Within PBEsol on r²SCAN geometries, dissolved Sb in ZrC (space group Fm-3m) (rich limits set by the pure elements or spontaneous vacancies, ignoring other compounds) (remark: the same calculation in r2SCAN missed its lab check; this route is in doubt) is found to have an equilibrium activation energy for diffusion by the Zr vacancy mechanism, relative to its most stable site (Zr-rich limit) of 11.67 eV and an equilibrium activation energy Q for diffusion via Zr vacancies in the C-rich limit, measured from its lowest-energy site of 9.15 eV.